DFT results

Calculations on CoAg$_{5}$ (P4/mmm, no. 123) with PET-OMat-S (machine-learned potential) yield an arithmetic mean of the Voigt and Reuss shear moduli of 28.83 GPa, a Young's modulus E in the Hill approximation of 78.63 GPa, an elastic tensor component C$_{11}$ of 150.5 GPa, an elastic tensor component C$_{12}$ of 57.24 GPa, an elastic tensor component C$_{13}$ of 83.90 GPa and an elastic tensor component C$_{33}$ of 114.1 GPa.